DFT results

| crystal | symmetry | case | theory | remark | low-frequency dielectric constant | observed |
|---|---|---|---|---|---|---|
| calcium zinc nitride Ca2ZnN2 | #139 | - | DFT-PBEsol | doubtful | 15.4 | - |
| cesium magnesium fluoride CsMgF3 | #221 | - | DFT-PBE | - | 8.3 | - |
| K3ClI2 | #164 | - | DFT-PBEsol | - | 5.6 | - |
| scandium aluminum nitride ScAlN2 | #156 | pressure: 5 GPa | DFT-PBEsol | - | 11.6 | - |
| lutetium aluminum oxide LuAlO3 | #161 | -0.8% isotropic strain within the (0001) plane | DFT-PBEsol | - | 17.9 | LuAlO3 (hexagonal): static permittivity = 10 (film, accumulation capacitance) |
| potassium palladium fluoride K2PdF4 | #123 | - | DFT-PBEsol | - | 4.9 | - |
| zinc aluminum hafnium oxide ZnAl2HfO6 | #164 | - | PBE+D3(BJ) | doubtful | 12.7 | - |
| tin platinum sulfide SnPtS4 | #156 | - | r2SCAN+D3(BJ) | - | 12.7 | - |